Simulation summary

At the LDA level, a tin-for-palladium substitution (Sn_Pd) in δ-Pd2Al3 (1 in 18) (remark: doubtful: it includes the strain energy of another functional's geometry) shows a ΔE_sub of 2.9 eV.
According to r²SCAN, In substituting for Ir (site 2 of 2) in Zr2CrIr2CuAl2 (P-4m2) (1 in 8) has a ΔE_sub of 3.3 eV.
At the r²SCAN level, Pd substituting for Ir in Mo3Ir (Pm-3n) (1 in 8) shows a ΔE_sub of 0.9 eV.
At the HSE06 level, a sulfur-for-nitrogen substitution (S_N) (next to 1 Ta and 5 Zr) in Zr5TaN6 (Pm) (1 in 12) shows a ΔE_sub of 2.5 eV.
According to vdW-DF2, Ge substituting for P in Ag2CuPS4 (I-4) (1 in 4) has a ΔE_sub of -0.1 eV.
According to HSE06, a chlorine-for-sulfur substitution (Cl_S) (site 4 of 8) in Ta2NbWS8 (P3m1) (1 in 32) (remark: doubtful: it includes the strain energy of another functional's geometry) has a ΔE_sub of -0.9 eV.
According to r²SCAN, a germanium-for-arsenic substitution (Ge_As) (site 2 of 2) in ordered AlAs0.8Sb0.2 (Cm) (1 in 12) (remark: doubtful) has a ΔE_sub of 2.0 eV.
At the r²SCAN level, a potassium-for-strontium substitution (K_Sr) in SrV2O6 (C2/m) (1 in 6) shows a ΔE_sub of 5.3 eV.
According to HSE06, an arsenic-for-selenium substitution (As_Se) (next to 4 Zn) in ordered Cd0.125Zn0.875S0.75Se0.25 (P1) (1 in 4) has a ΔE_sub of 2.5 eV.
According to r2SCAN+D3(BJ)-ATM, a bismuth-for-tellurium substitution (Bi_Te) (site 2 of 3) in ordered ZnSe0.5Te0.5 (Cm) (1 in 9) (remark: doubtful) has a ΔE_sub of 2.1 eV.
According to SOGGA, an yttrium-for-lanthanum substitution (Y_La) in Mg2LaAg (F-43m) (1 in 8) has a ΔE_sub of 0.1 eV.
At the vdW-DF level, a bromine-for-oxygen substitution (Br_O) (1-fold site) in alpha-V2O5 (1 in 20) (remark: doubtful: it includes the strain energy of another functional's geometry) shows a ΔE_sub of 2.1 eV.
According to optPBE-vdW, Ag substituting for Hf in HfPtSi (Pnma) (1 in 8) has a ΔE_sub of 3.0 eV.
According to HSE06, an aluminum-for-silicon substitution (Al_Si) in Co7Si (Fm-3m) (1 in 4) (remark: doubtful: it includes the strain energy of another functional's geometry) has a ΔE_sub of 0.0 eV.
According to PET-OMat-S (machine-learned potential), In substituting for Sb in Hf4SbAs2P (P-6m2) (1 in 4) has a ΔE_sub of 1.1 eV.
At the PBEsol level, K substituting for Ba in BaSr (P63/mmc) (1 in 18) shows a ΔE_sub of 0.4 eV.